quartz (SiO2) in P3221, H(i)–F(i) pair, in its lowest form at each charge
functional: r2SCAN
remark: the supercell may bias an open shell's anisotropy; not checked against measurements
slope of the formation energy with tensile biaxial strain in the (001) plane (charge +1, Fermi level at the valence band top): 14 meV/%
slope of the formation energy with tensile strain under uniaxial stress along [100] (charge +1, Fermi level at the valence band top, minimum over orientations): -12 meV/%
slope of the formation energy with tensile strain under uniaxial stress along [100] (charge +1, Fermi level at the valence band top, maximum over orientations): 19 meV/%

corundum (Al2O3), Mo(Al), in its lowest form at each charge
functional: DD-r2SCAN
remark: the supercell may bias an open shell's anisotropy; not checked against measurements
slope of the formation energy with tensile biaxial strain in the (001) plane (charge +1, Fermi level at the valence band top): -137 meV/%
slope of the formation energy with tensile strain under uniaxial stress along [100] (charge +1, Fermi level at the valence band top): -48 meV/%